Calculated properties

Ge3 V5 (I4/mcm), dilute boron dopant on a germanium site (B_Ge) by r2SCAN => heat of solution at saturation 0.82 eV, change of volume -10.9 Å³ per solute atom
Ir2 La5 (C2/c), isolated Sc solute atom by r2SCAN (remark: it replaces La) => heat of solution at saturation 0.24 eV, change of volume -8.5 Å³ per solute atom
Y5Ge3 (P63/mcm), dilute P solute by r2SCAN (remark: it replaces Ge) => heat of solution at saturation 0.42 eV, change of volume -6.5 Å³ per solute atom
B27 titanium monosilicide, isolated Ge solute atom by r2SCAN (remark: it replaces Si) => heat of solution at saturation 0.13 eV, change of volume 2.3 Å³ per solute atom
rocksalt manganese mononitride (Fm-3m), isolated Cu solute atom by r2SCAN (remark: it replaces Mn) => heat of solution at saturation 1.86 eV, change of volume -1.2 Å³ per solute atom, solute moment 0.3 μB
Ca2 Cu2 In1 Pd5 (P4/mbm), isolated Ir solute atom by r2SCAN (remark: it replaces Pd) => heat of solution at saturation 0.45 eV, change of volume -0.7 Å³ per solute atom
HfTe3 (P21/m), dilute Al solute by r2SCAN+rVV10 (remark: it replaces Hf) => heat of solution at saturation 1.34 eV, change of volume 7.5 Å³ per solute atom
Pt3Si (Pnma), dilute Fe solute by r2SCAN (remark: it replaces Si) => heat of solution at saturation 0.70 eV, change of volume 0.4 Å³ per solute atom, solute moment 3.5 μB
Nb3 S6 V1 (P6_322), isolated Mn solute atom by r2SCAN (remark: it replaces V) => heat of solution at saturation -0.06 eV, change of volume 3.4 Å³ per solute atom, solute moment 4.1 μB
C1 Cr6 N2 (P-31m), isolated Si solute atom by r2SCAN (remark: it replaces Cr) => heat of solution at saturation 1.82 eV, change of volume 0.4 Å³ per solute atom
Sb8Te9 (R-3m), dilute Mo solute by r2SCAN+rVV10 (remark: it replaces Sb) => heat of solution at saturation 0.86 eV, change of volume -9.5 Å³ per solute atom, solute moment 2.1 μB
A15 Cr3Ge, isolated La solute atom by r2SCAN (remark: it replaces Cr) => heat of solution at saturation 6.22 eV, change of volume 45.6 Å³ per solute atom
Ti2In5 (P4/mbm), dilute Si solute by r2SCAN (remark: it replaces In) => heat of solution at saturation 0.92 eV, change of volume -11.4 Å³ per solute atom
orthorhombic palladium monosilicide, isolated Sb solute atom by r2SCAN (remark: it replaces Si) => heat of solution at saturation 1.06 eV, change of volume 10.2 Å³ per solute atom
Pd3 S1 (Cmcm), isolated Cu solute atom by r2SCAN (remark: it replaces Pd) => heat of solution at saturation 0.32 eV, change of volume -2.3 Å³ per solute atom
S4 V5 (I4/m), isolated Cu solute atom by r2SCAN (remark: it replaces S) => heat of solution at saturation 1.33 eV, change of volume 1.2 Å³ per solute atom
AlB2-type scandium diboride (P6/mmm), isolated Ni solute atom by r2SCAN (remark: it replaces Sc) => heat of solution at saturation 1.53 eV, change of volume -6.7 Å³ per solute atom
alpha-pentatantalum trisilicide, isolated P solute atom by r2SCAN (remark: it replaces Si) => heat of solution at saturation 0.33 eV, change of volume -1.9 Å³ per solute atom
AlB2-type tantalum diboride (P6/mmm), isolated W solute atom by r2SCAN (remark: it replaces Ta) => heat of solution at saturation 0.94 eV, change of volume -1.1 Å³ per solute atom, strongest binding with a neighbouring vacancy 0.15 eV
Cu1 Pd1 Si2 Zr1 (I-4m2), dilute boron dopant on a silicon site (B_Si) by r2SCAN => heat of solution at saturation 1.20 eV, change of volume -8.5 Å³ per solute atom
Al2 C1 Ta3 (P4_132), isolated Hf solute atom by r2SCAN (remark: it replaces Ta) => heat of solution at saturation 0.31 eV, change of volume 3.4 Å³ per solute atom
rhombohedral B13C2, isolated Cu solute atom by r2SCAN (remark: it replaces C) => heat of solution at saturation 0.74 eV, change of volume -0.1 Å³ per solute atom
Al4 Sr1 (I4/mmm), isolated Mn solute atom by r2SCAN (remark: it replaces Al) => heat of solution at saturation 0.38 eV, change of volume -2.5 Å³ per solute atom, solute moment 3.8 μB
Al2 La5 Ru3 (I2_13), isolated Hf solute atom by r2SCAN (remark: it replaces La) => heat of solution at saturation 1.11 eV, change of volume -8.0 Å³ per solute atom
L12 scandium trialuminide, isolated Bi solute atom by r2SCAN (remark: it replaces Al) => heat of solution at saturation 1.70 eV, change of volume 13.5 Å³ per solute atom
scandium monogermanide (Cmcm), isolated W solute atom by r2SCAN (remark: it replaces Sc) => heat of solution at saturation 1.18 eV, change of volume -11.1 Å³ per solute atom
Ni1 Sn3 Sr1 (I4mm), isolated Cu solute atom by r2SCAN (remark: it replaces Ni) => heat of solution at saturation 0.16 eV, change of volume 6.2 Å³ per solute atom
B1 hafnium nitride, dilute titanium dopant on a hafnium site (Ti_Hf) by r2SCAN => heat of solution at saturation 0.08 eV, change of volume -3.2 Å³ per solute atom
tetragonal dimolybdenum nitride, isolated Fe solute atom by r2SCAN (remark: it replaces Mo) => heat of solution at saturation 0.53 eV, change of volume -2.1 Å³ per solute atom, solute moment 2.9 μB
ThRu2Si2 (I4/mmm), dilute B solute on Si's site by r2SCAN => heat of solution at saturation 0.61 eV, change of volume -5.0 Å³ per solute atom
Fe2 Sc3 Si3 (Cmcm), dilute boron dopant on a silicon site (B_Si) by r2SCAN => heat of solution at saturation 0.89 eV, change of volume -9.1 Å³ per solute atom
Ce3In (Pm-3m), dilute Nb solute by r2SCAN (remark: it replaces Ce) => heat of solution at saturation 1.09 eV, change of volume -32.3 Å³ per solute atom, solute moment -1.2 μB